DFT results

Crystal  Symmetry  Case  Method  Remark  Result
greenockite (CdS)  -  Siᵢ defect  G₀W₀@r2SCAN + r2SCAN+rVV10 relaxation energies  a lower state may be missing; the guest may have taken a host atom's site; an unsure finite-size correction; not converged with the cell's size; not checked against measurements  E(4+/2+) - E_VBM 0.94 eV
Al substitutional at the Se site of freestanding single-layer 2H-WSe₂  -  -  rev-vdW-DF2  such values missed their lab check  E(+/0) - E_VBM 0.17 eV; E_CBM - E(+/0) 1.43 eV; (+1/0) charge transition level relative to the vacuum level -5.15 eV; E(0/−) - E_VBM 0.76 eV; E_CBM - E(0/−) 0.83 eV; (0/-1) charge transition level relative to the vacuum level -4.55 eV
α-quartz SiO2  P3221  Cr on Si's site, in its lowest form at each charge  r²SCAN  not checked against measurements  E(+/0) - E_VBM 1.24 eV; d(ET − EV)/dp, +1/0 level 39 meV/GPa; pressure derivative of the (+1/0) level depth below the conduction-band minimum 54 meV/GPa
wurtzite GaN  P6₃mc  Cu_Ga defect, net spin moment: 2 μB for charge 0, 1 μB for charge -1  HISS  this method missed its lab check  E(0/−) - E_VBM 1.10 eV; E_CBM - E(0/−) 2.96 eV
diamond (C)  -  N_C-As_C pair, ground-state structure at each charge state q  DD-r2SCAN  the pair may not be bound  E(2+/+) - E_VBM 2.33 eV; d(ET − EV)/dp, +2/+1 level 10 meV/GPa; pressure derivative of the (+2/+1) level depth below the conduction-band minimum -5 meV/GPa
4H-SiC  -  Be_C defect, quasi-cubic C site, spin moment 1 μB in charge state +3 and 0 μB in charge state +2  DD-r2SCAN  it has rearranged away from the named sites  E(3+/2+) - E_VBM 0.99 eV; E_CBM - E(3+/2+) 2.51 eV
HfZrO4  Pc  N on O's site next to Si on Hf's site, an ordered alloy, in its lowest form at each charge  r²SCAN  its two charges lie on unlike sites or axes; not checked against measurements  E(3+/2+) - E_VBM 1.20 eV; d(ET − EV)/dp, +3/+2 level 25 meV/GPa; pressure derivative of the (+3/+2) level depth below the conduction-band minimum -12 meV/GPa
beta-Si₃N₄  -  Sb_Si defect  G₀W₀@r2SCAN + r2SCAN relaxation energies  a charge may not be stable; the host's gap may be too narrow; not converged with the cell's size; not checked against measurements  E(−/2−) - E_VBM 5.47 eV